DFT results

Crystal; System; Theory; Result
polar orthorhombic (Pca21) HfO2 with Sc on 6.25% of the cation sites and compensating vacancies on 1.56% of the O sites; (001) film, -2% epitaxial strain, one Hf30Sc2O63 SQS supercell; r²SCAN+rVV10; "mean atomic charge of Sc from Bader analysis 2.11 e; mean atomic charge of Hf from Bader analysis 2.72 e; mean atomic charge of O from Bader analysis -1.36 e"
antipolar orthorhombic (Pbca) Hf0.5Zr0.5O2 with Sc on 6.25% of the cation sites and compensating vacancies on 1.56% of the O sites; clamped to the polar phase's (001) plane at -1% biaxial strain, in its own lowest orientation, one quasi-random Hf15Zr15Sc2O63 cell; r²SCAN+rVV10; "mean atomic charge of Sc from Bader analysis 2.11 e; mean atomic charge of Hf from Bader analysis 2.73 e; mean atomic charge of Zr from Bader analysis 2.69 e; mean atomic charge of O from Bader analysis -1.35 e"
scandium-doped tetragonal ZrO2 (space group P42/nmc) with Sc on 6.25% of its cation sites and compensating vacancies on 1.56% of its O sites; epitaxially strained to the (111) plane of the polar phase at 0% biaxial strain, in its own lowest-energy orientation, single Zr30Sc2O63 SQS; r²SCAN+rVV10; "mean atomic charge of Sc from Bader analysis 2.12 e; mean atomic charge of Zr from Bader analysis 2.69 e; mean atomic charge of O from Bader analysis -1.35 e"